DFT results

Crystal, Space group, Case, Theory, Result
ordered Cd₀.₅Mg₀.₂₅Zn₀.₂₅Se, Pm, -, PET-OMat-S (machine-learned potential), K_0 46 GPa
(110) chalcopyrite SnMgAs₂ surface, -, 6.5 Å film, LDA, EA 4.74 eV